Computed values

- alpha-quartz germanium dioxide, (0001) surface plane, 5.7 Å thick: SevenNet-0+D3(BJ) (machine-learned potential) specific surface energy 1.8 J/m²
- manganese phosphide (space group Pnma, orthorhombic), (100) surface plane, 5.2 Å thick: DFT (LDA) workfunction 5.0 eV